Simulation summary

TASK predicts that the BaO₃(010) surface in No. 41 (3.6 Å film) (remark: doubtful) has a computed smallest direct gap of 3.821 eV.
HSE06 predicts that CaFeCoC₂ in No. 119 has a density of states within about 0.4 eV of the Fermi level of 0.215 states/eV per atom.
rVV10 predicts that a nanosheet of HfTeHI in No. 160 (2 layers) has a hole mass (harmonic mean over directions) of 0.809 m_e.
PBEsol+SOC predicts that Pt_Co (site 5 of 8) in Co₈NiAg in No. 156 (12.5% Pt) has a density of states within about 0.4 eV of the Fermi level of 0.963 states/eV per atom, a net spin moment of the cell of 12.8 μB, a largest spin moment on one atom of 1.803 μB and a largest orbital moment on one atom, in size of 0.094 μB.
r2SCAN gives Sc₂TaC₂ in No. 15 a computed band gap of 0.0 eV.
r²SCAN+rVV10 predicts that the SrMgSn(010) surface in No. 62 (9.7 Å film) has an ionization energy of 3.2 eV.
r2SCAN gives B_Ge in orthorhombic MgGeN₂ (1 in 8) a net spin moment of the cell of 1 μB and a largest spin moment on one atom of 0.343 μB.
r²SCAN+rVV10 gives Ti2TaCo3 in P4/mmm a computed band gap of 0.0 eV.
BEEF-vdW gives InMnTiS3 in Cmcm (remark: not the ground state) a density of states within about 0.4 eV of the Fermi level of 0.535 states/eV per atom, a spin polarisation near the Fermi level of -35.89 % and a largest spin moment on one atom of 2.955 μB.
r²SCAN+SOC gives V_Ag⁰ in Sc₂PdAg in No. 225 (32-atom cell, from the pure elements) a formation energy of 1.0 eV.
PBEsol predicts that Ti₈Nb₂C₇N in No. 6 (middle pair) has a density of states within about 0.4 eV of the Fermi level of 0.379 states/eV per atom and an interaction energy of the pair (negative for attraction) of 0.021 eV.
r²SCAN+SOC predicts that RhAg₈ in No. 139 (remark: doubtful: it includes the strain energy of another functional's geometry) has a formation energy of 0.1 eV/atom.